First-principles data

According to r2SCAN-D4//ωB97X-D3(BJ), the gas-phase dissociative electron attachment e⁻ + WO2(NMe2) → WO2 + NMe2⁻ (remark: not checked against measurements) has a minimum energy thermochemically required for the reaction at 0 K of 3.85 eV. At the B2GP-PLYP-D3(BJ)//ωB97X-D3(BJ) level, the Br-loss channel forming SnBr2I⁻ in DEA to gaseous SnBr3I (remark: not checked against measurements) shows a minimum energy thermochemically required for the reaction at 0 K of -1.08 eV.